Computed values

compound & space group & theory & result \\
\hline
Y$_2$PdZn$_{16}$ & R3m & r2SCAN & shortest Zn–Zn distance 2.53 angstrom; distance between the nearest palladium and zinc atoms 2.61 angstrom; distance between the nearest yttrium and zinc atoms 3.05 angstrom; distance between the nearest yttrium and palladium atoms 3.08 angstrom \\
La$_2$PdPtAl$_2$ & Pmc2$_1$ & r2SCAN & distance between the nearest platinum and aluminum atoms 2.58 angstrom; distance between the nearest palladium and aluminum atoms 2.60 angstrom; distance between the nearest lanthanum and palladium atoms 2.89 angstrom; distance between the nearest lanthanum and platinum atoms 2.92 angstrom \\
ScTi$_5$In$_6$ & Immm & r2SCAN & shortest Ti–Ti distance 2.97 angstrom; distance between the nearest titanium and indium atoms 2.99 angstrom; distance between the nearest scandium and titanium atoms 3.06 angstrom \\
Y2ZrN3 & I4/mmm & r2SCAN & distance between the nearest zirconium and nitrogen atoms 2.28 angstrom; distance between the nearest yttrium and nitrogen atoms 2.36 angstrom \\
Ba$_4$NbAs$_4$ & P4$_2$/nmc & r2SCAN+rVV10 & distance between the nearest niobium and arsenic atoms 2.50 angstrom; distance between the nearest barium and arsenic atoms 3.36 angstrom \\
C$_{44}$H$_{32}$ & P$\bar{1}$ & r2SCAN+rVV10 & distance between the nearest carbon and hydrogen atoms 1.08 angstrom; shortest C–C distance 1.22 angstrom \\
Ra$_2$Cu$_2$AmNbO$_8$ & P4/mmm & r2SCAN & distance between the nearest niobium and oxygen atoms 1.97 angstrom; distance between the nearest copper and oxygen atoms 1.99 angstrom; distance between the nearest americium and oxygen atoms 2.46 angstrom; distance between the nearest radium and oxygen atoms 2.85 angstrom \\
MgV$_4$O$_8$ & C2 & r2SCAN+U & distance between the nearest vanadium and oxygen atoms 1.77 angstrom; distance between the nearest magnesium and oxygen atoms 1.97 angstrom \\
Tl2RuBr2Cl4 & C2/m & r2SCAN+rVV10 & distance between the nearest ruthenium and chlorine atoms 2.32 angstrom; distance between the nearest ruthenium and bromine atoms 2.50 angstrom; distance between the nearest thallium and chlorine atoms 3.30 angstrom \\
Ba2MnPt4Sn3 & P-4m2 & r2SCAN & distance between the nearest manganese and platinum atoms 2.69 angstrom; distance between the nearest platinum and tin atoms 2.69 angstrom; distance between the nearest barium and platinum atoms 3.55 angstrom \\
Cs3CuF7 & P4/mbm & r2SCAN & distance between the nearest copper and fluorine atoms 1.77 angstrom; distance between the nearest cesium and fluorine atoms 2.97 angstrom \\
VPdPt$_{14}$ & P4/mmm & r2SCAN & distance between the nearest vanadium and platinum atoms 2.72 angstrom; shortest Pt–Pt distance 2.74 angstrom; distance between the nearest palladium and platinum atoms 2.76 angstrom \\
Ni2PdGa & P4/mmm & r2SCAN & shortest Ni–Ni distance 2.58 angstrom; distance between the nearest palladium and gallium atoms 2.58 angstrom \\
La$_3$O$_3$Se & R$\bar{3}$ & r2SCAN & distance between the nearest lanthanum and oxygen atoms 2.41 angstrom; distance between the nearest lanthanum and selenium atoms 3.12 angstrom \\
ErSI & Pmmn & r2SCAN+rVV10 & distance between the nearest erbium and sulfur atoms 2.68 angstrom; distance between the nearest erbium and iodine atoms 3.00 angstrom \\
BaCa$_3$Rh & Imm2 & r2SCAN & distance between the nearest calcium and rhodium atoms 2.80 angstrom; distance between the nearest barium and rhodium atoms 2.87 angstrom \\
HfTa5Mo4 & P4/mmm & r2SCAN & distance between the nearest tantalum and molybdenum atoms 2.73 angstrom; distance between the nearest hafnium and tantalum atoms 3.00 angstrom \\
Ni$_5$Ga$_3$Sn$_2$ & Cmcm & r2SCAN & distance between the nearest nickel and gallium atoms 2.38 angstrom; distance between the nearest nickel and tin atoms 2.57 angstrom \\
Cs$_4$Rb$_2$BiAs & P$\bar{6}$m2 & r2SCAN+rVV10 & distance between the nearest rubidium and arsenic atoms 3.62 angstrom; distance between the nearest rubidium and bismuth atoms 3.62 angstrom; shortest Cs–Cs distance 3.74 angstrom; distance between the nearest cesium and arsenic atoms 3.78 angstrom \\
SrCa$_4$Ag$_2$ & P2$_1$/m & r2SCAN & distance between the nearest calcium and silver atoms 3.07 angstrom; distance between the nearest strontium and silver atoms 3.32 angstrom \\
CaPdPtIn & F$\bar{4}$3m & r2SCAN & distance between the nearest calcium and palladium atoms 2.91 angstrom; distance between the nearest calcium and platinum atoms 2.91 angstrom; distance between the nearest palladium and indium atoms 2.91 angstrom \\
Sr2ZnRhO6 & R-3 & r2SCAN & distance between the nearest rhodium and oxygen atoms 1.93 angstrom; distance between the nearest zinc and oxygen atoms 2.05 angstrom; distance between the nearest strontium and oxygen atoms 2.53 angstrom \\
KAgAmTe$_3$ & Cmcm & r2SCAN+rVV10 & distance between the nearest silver and tellurium atoms 2.76 angstrom; distance between the nearest americium and tellurium atoms 3.09 angstrom; distance between the nearest potassium and tellurium atoms 3.52 angstrom \\
LiTl2AgSe2 & Ibam & r2SCAN+rVV10 & distance between the nearest lithium and selenium atoms 2.58 angstrom; distance between the nearest silver and selenium atoms 2.74 angstrom; distance between the nearest thallium and selenium atoms 3.23 angstrom \\